First-principles data

[optB88-vdW] Mg5Zn7Ge6O24 (space group P1, No. 1) (remark: doubtful: it includes the strain energy of another functional's geometry): mixing energy relative to Zn2GeO4 and Mg2GeO4 in the R-3 structure = -2.495 meV atom⁻¹